Computed values

C16H8N2 in P-1 by r2SCAN+rVV10 → shortest C–H bond length 1.08 Å, shortest C–N bond length 1.16 Å, d$_{NN}$(C–C) 1.37 Å
AgAuF4 in Immm by r2SCAN+rVV10 → shortest Au–F bond length 1.93 Å, shortest Ag–F bond length 2.57 Å